Crystal & Space group & System & Theory & Remark & Frequency up to which the spectral thermal conductivity integrates to 50% of κ_lat [THz] & Phonon MFP at 50% thermal conductivity accumulation [nm] \\
\hline
3C-SiC & F-43m & Li on C's site, charge +3, Li relaxed off the site, like an interstitial beside a vacancy, no free-carrier scattering, 1e20 defects/cm³, 300 K, relaxation-time approximation & HSE06 (partly with r²SCAN force constants) + T-matrix and Boltzmann transport & the same calculation in r2SCAN missed its lab check on dopants that give free carriers; the defect's scattering is probably a little low; may not be converged in the phonon mesh; from a small supercell, whose images affect the defect strongly & 2.0 & 2900 \\
cubic BAs & F-43m & vacancy on As's site, charge +1, no free-carrier scattering, 1e20 defects/cm³, 300 K, relaxation-time approximation & HSE06 (partly with r²SCAN force constants) + T-matrix and Boltzmann transport & the same calculation in r2SCAN missed its lab check on dopants that give free carriers; from a small supercell, whose images affect the defect strongly; a lower structure may have been missed; this charge state may not be the stable one & 1.7 & 850 \\
beta-silicon nitride & No. 176 & interstitial O, q = -2, defect density 1×10²⁰ cm⁻³, RTA at 300 K, without phonon-carrier scattering & PBEsol (partly with r²SCAN force constants) + T-matrix and Boltzmann transport & the same calculation in r2SCAN missed its lab check on dopants that give free carriers; the defect's scattering is probably a little low; this method makes the pure crystal's conductivity far too high & 3.4 & 330 \\
wurtzite AlN & P63mc & As on Al's site, neutral, 1e20 defects/cm³, 300 K, relaxation-time approximation & PBEsol (partly with r²SCAN force constants) + T-matrix and Boltzmann transport & the same calculation in r2SCAN missed its lab check & 5.5 & 57 \\
beta-gallium oxide & No. 12 & N dopant on an O site, RTA solution at 300 K, 3-coordinated O site shared by two Ga tetrahedra, net charge +1, nitrogen shifted off the lattice site, N_defect = 1×10^20 cm^-3, phonon–carrier scattering omitted & r²SCAN + T-matrix and Boltzmann transport & this method missed its lab check on dopants that give free carriers; the defect's scattering is probably a little low & 2.1 & 90 \\
α-alumina & No. 167 & Nb dopant on an Al site, 300 K, defect conc. 1E20/cm3, q = -1, 3 unpaired e⁻, relaxation-time approx., excl. free-carrier scattering & r²SCAN + T-matrix and Boltzmann transport & this method missed its lab check on dopants that give free carriers; the defect's scattering is probably a little low; leaves out scattering by the defect's spin or reorientation & 3.9 & 43 \\
cubic C (carbon) & No. 227 & Mo on a lattice site, defect charge -1, spin moment 1 μ_B, 1×10²⁰ defects per cm³, 300 K, BTE-RTA, phonon-electron scattering not included & r²SCAN + T-matrix and Boltzmann transport & this method missed its lab check on dopants that give free carriers; leaves out scattering by the defect's spin or reorientation; rough, as its electronic state depends on the k-points; the force constants are rough & 11 & 150 \\
diamond cubic Si & Fd-3m & interstitial W, neutral, 1e20 defects/cm³, 300 K, relaxation-time approximation & r²SCAN + T-matrix and Boltzmann transport & this method missed its lab check & 1.3 & 750 \\
cubic AlSb (aluminum antimonide) & No. 216 & Mg dopant on an Al site, q = -1, defect density 1×10²⁰ cm⁻³, RTA at 300 K, without phonon-carrier scattering & HSE06 (partly with r²SCAN force constants) + T-matrix and Boltzmann transport & the same calculation in r2SCAN missed its lab check on dopants that give free carriers; the defect's scattering is probably a little low & 1.4 & 270 \\
zinc-blende GeSi & - & Zn dopant on a Ge site, ordered structure, -2 charge state, defect concentration 1×10²⁰ cm⁻³, 300 K, RTA, electron-phonon scattering neglected & r²SCAN + T-matrix and Boltzmann transport & this method missed its lab check on dopants that give free carriers; the real, disordered material conducts heat much less well & 1.9 & 910 \\
cubic BN (boron nitride) & No. 216 & Zr dopant on a B site, q = +1, defect density 1×10²⁰ cm⁻³, RTA at 300 K, without phonon-carrier scattering & HSE06 (partly with r²SCAN force constants) + T-matrix and Boltzmann transport & the same calculation in r2SCAN missed its lab check on dopants that give free carriers; the defect's scattering is probably a little low; from a small supercell, whose images affect the defect strongly & 12 & 80 \\
zinc-blende aluminum phosphide & - & Ta dopant on an Al site, charge state 0, 2 unpaired spins, defect concentration 1e20 cm⁻³, at 300 K in the relaxation time approximation & HSE06 (partly with r²SCAN force constants) + T-matrix and Boltzmann transport & the same calculation in r2SCAN missed its lab check; leaves out scattering by the defect's spin or reorientation & 4.1 & 65 \\
zinc-blende boron phosphide & No. 216 & interstitial As, q = -1, defect density 1×10²⁰ cm⁻³, RTA at 300 K, without phonon-carrier scattering & PBEsol (partly with r²SCAN force constants) + T-matrix and Boltzmann transport & the same calculation in r2SCAN missed its lab check on dopants that give free carriers; from a small supercell, whose images affect the defect strongly & 2.6 & 640 \\
zinc-blende GaP & F-43m & interstitial F, charge -1, no free-carrier scattering, 1e20 defects/cm³, 300 K, relaxation-time approximation & PBEsol (partly with r²SCAN force constants) + T-matrix and Boltzmann transport & the same calculation in r2SCAN missed its lab check on dopants that give free carriers; the defect's scattering is probably a little low & 1.6 & 620 \\
rutile tin dioxide & - & B dopant on a Sn site, q = -1, B relaxed off-site to a vacancy–interstitial-like geometry, no electron–phonon scattering, defect density 1e20 cm⁻³, T = 300 K, relaxation time approximation & r²SCAN + T-matrix and Boltzmann transport & this method missed its lab check on dopants that give free carriers; the defect's scattering is probably a little low & 2.2 & 78 \\
wurtzite zinc oxide & No. 186 & interstitial Cu, q = +1, defect density 1×10²⁰ cm⁻³, RTA at 300 K, without phonon-carrier scattering & r²SCAN + T-matrix and Boltzmann transport & this method missed its lab check on dopants that give free carriers; the defect's scattering is probably a little low & 2.3 & 45 \\